r2SCAN run on NbPd6Ag (P4/mmm), (001) surface (remark: on the PdAg side of (001), next to Ag and Pd) finished: energy of H2's fragments side by side in r2SCAN = -0.73 eV
r2SCAN run on Y2Co2In (Cmmm), (010) surface (remark: on the Y side of (010), next to Co and Y) finished: energy of H2's fragments side by side in r2SCAN = -1.71 eV
r2SCAN run on IrGe (Pnma), (011) surface (remark: on (011), next to Ir) finished: energy of H2's fragments side by side in r2SCAN = -0.45 eV
r2SCAN run on ZnBeSi2N4 (1 0 0) (I-4) (remark: on (100), next to Si and Zn) finished: energy of H2's fragments side by side in r2SCAN = -0.75 eV
r2SCAN run on Y4TeS2 (R-3m), (10-17) surface (remark: on (10−17), next to Y) finished: energy of H2's fragments side by side in r2SCAN = -2.09 eV
r2SCAN run on Sc3TiO6 (0001) (R-3) (remark: on (0001), next to Ti) finished: energy of H2's fragments side by side in r2SCAN = -1.02 eV
r2SCAN run on chalcopyrite zinc silicon arsenide (1 0 2) (remark: on (102), next to As and Si) finished: energy of H2's fragments side by side in r2SCAN = -1.18 eV
r2SCAN run on La2Cu2O5 (Pbam), (010) surface (remark: on (010), next to Cu and O) finished: energy of H2's fragments side by side in r2SCAN = -0.02 eV
r2SCAN run on YMg4Ga2 (1 3 1) (Cmmm) (remark: on (131), next to Ga, Mg and Y) finished: energy of H2's fragments side by side in r2SCAN = -0.57 eV
r2SCAN run on Eu3H (11-21) (P6_3/mcm) (remark: on (11−21), next to Eu) finished: energy of H2's fragments side by side in r2SCAN = -1.76 eV
r2SCAN run on Zn2Sn2Sb3As (1 0 0) (C2) (remark: on (100), next to Sb and Sn) finished: energy of H2's fragments side by side in r2SCAN = 0.62 eV
r2SCAN run on Sc4InN3 (0001) (P6_3/mmc) (remark: on the Sc side of (0001), next to Sc) finished: energy of H2's fragments side by side in r2SCAN = -3.20 eV